- bare W(110) surface, tetrakis(dimethylamido)hafnium adsorbed on a full inhibitor layer of butanethiol (bound by BuSH → C4H9S* + ½ H2; 6.1 per nm²), A = 1.48 nm² per cell: optB88-vdW//r2SCAN+rVV10 (remark: not checked against measurements) E_ads of the molecule (negative = bound) -0.67 eV
- bare Pt(111) surface, HfCl4 adsorbed on a full inhibitor layer of butanal (bound by butanal → C4H7O* + ½ H2; 5.4 per nm²), A = 1.67 nm² per cell: r2SCAN+rVV10 (remark: not checked against measurements; the adsorbed precursor has a lower state, perhaps behind a barrier; the reference layer relaxed to a lower form) E_ads of the molecule (negative = bound) -0.40 eV
- amorphous HfO2 with 6.7 OH per nm², trichloro(cyclopentadienyl)hafnium adsorbed on a full inhibitor layer of aniline (bound by aniline + OH* → C6H6N* + H2O; 4.2 per nm²), 1.19 nm² cell: r2SCAN+rVV10 (remark: not checked against measurements; one patch of a glass that a learned potential made) E_ads of the molecule (negative = bound) -0.59 eV
- hydroxylated monoclinic ZrO2(-111) with 4.5 bridging OH nm⁻², H2O adsorbed on a full inhibitor layer of ethanol (bound by EtOH + OH* → C2H5O* + H2O; 4.5 per nm²), A = 1.33 nm² per cell: r2SCAN+rVV10 (remark: this method missed its lab check on layers' densities and losses) E_ads of the molecule (negative = bound) -1.28 eV
- amorphous Si3N4 with 4.3 NH2 and 4.3 NH per nm², tricarbonyl(trimethylenemethane)ruthenium adsorbed on a full inhibitor layer of pivalic acid (bound by tBuCOOH + NH2* → C5H9O2* + NH3; 3.4 per nm²), 1.16 nm² cell: HSE06-D3(BJ)//r2SCAN+rVV10 (remark: not checked against measurements; one patch of a glass that a learned potential made; the slab has a lower form) E_ads of the molecule (negative = bound) -0.44 eV
- hydroxylated rutile SnO2(110), with 4.7 terminal OH and 4.7 bridging OH per nm², tricarbonyl(2,3-dimethylbutadiene)ruthenium adsorbed, 1.29 nm² cell: r2SCAN+rVV10 (remark: not checked against measurements; sensitive to the slab's thickness) E_ads of the molecule (negative = bound) -0.66 eV
- bare Cu(111) surface, H2O adsorbed on a full inhibitor layer of 1,3-dimethylimidazol-2-ylidene (bound by IMe → C5H7N2* + ½ H2; 3.4 per nm²), A = 1.48 nm² per cell: r2SCAN+rVV10 (remark: this method missed its lab check on layers' densities and losses) E_ads of the molecule (negative = bound) -0.48 eV
- hydroxylated SiO2(101) in the α-cristobalite phase with 4.9 single (Q³) silanol sites per nm², bis(cyclopentadienyl)ruthenium adsorbed, A = 1.63 nm² per cell: ωB97M-V//r2SCAN+rVV10 (remark: not checked against measurements) E_ads of the molecule (negative = bound) -0.87 eV
- TiN (100), bare, bis(cyclopentadienyl)nickel adsorbed, A = 1.16 nm² per cell: rev-vdW-DF2//r2SCAN+rVV10 (remark: not checked against measurements; the adsorbed molecule has a nearly broken bond) E_ads of the molecule (negative = bound) -1.93 eV
- amorphous MoO3 with an OH density of 4.1 nm⁻², as a model of native Mo oxide, bis(ethylcyclopentadienyl)ruthenium adsorbed on a full inhibitor layer of pyridine (bound by pyridine → C5H4N* + H*; 2.0 per nm²), A = 1.46 nm² per cell: r2SCAN+rVV10 (remark: not checked against measurements; a structure isn't fully relaxed; one patch of a glass that a learned potential made) E_ads of the molecule (negative = bound) -0.98 eV
- bare Ru(0001) surface, bis(ethylcyclopentadienyl)ruthenium adsorbed on a full inhibitor layer of (dimethylamino)dimethyl(octyl)silane (bound by SiMe2(nOct)(NMe2) → SiC12H28N* + ½ H2; 1.9 per nm²), A = 1.57 nm² per cell: optB88-vdW//r2SCAN+rVV10 (remark: not checked against measurements; the inhibitors move aside, over an unknown barrier) E_ads of the molecule (negative = bound) -1.36 eV
- Ge(100)-(2×1) with H-Ge-Ge-H surface dimers (one H per dimer atom), SiCl4 adsorbed, A = 1.28 nm² per cell: r2SCAN+rVV10 (remark: not checked against measurements) E_ads of the molecule (negative = bound) -0.33 eV
- pristine Si–Co–Si trilayer-terminated CoSi2(111), tetrakis(dimethylamido)hafnium adsorbed on a full inhibitor layer of (dimethylamino)trimethylsilane (bound by SiMe3(NMe2) → SiC5H14N* + H*; 2.7 per nm²), A = 1.10 nm² per cell: optB88-vdW//r2SCAN+rVV10 (remark: not checked against measurements) E_ads of the molecule (negative = bound) -0.99 eV
- Si0.5Ge0.5(100)-2×1 surface with one chlorine atom bonded to each end of every dimer, (tert-butyl)phosphine adsorbed, A = 1.22 nm² per cell: rev-vdW-DF2//r2SCAN+rVV10 (remark: not checked against measurements; a lower, reacted state exists; one random arrangement of the alloy) E_ads of the molecule (negative = bound) -0.31 eV
- amorphous TiO2 with 4.1 OH/nm², functionalized by O-H* + MoO2Br2 → O-MoO2Br* + HBr, H2 adsorbed, A = 1.46 nm² per cell: HSE06-D3(BJ)//r2SCAN+rVV10 (remark: not checked against measurements; one patch of a glass that a learned potential made; the precursor's own reaction is doubtful) E_ads of the molecule (negative = bound) -0.12 eV
- bare Ir(111) surface, MoO2Cl2 adsorbed on a full inhibitor layer of (dimethylamino)trimethylsilane (bound by SiMe3(NMe2) → SiC5H14N* + ½ H2; 1.9 per nm²), less one molecule per cell,, A = 1.59 nm² per cell: optB88-vdW//r2SCAN+rVV10 (remark: not checked against measurements) E_ads of the molecule (negative = bound) -2.07 eV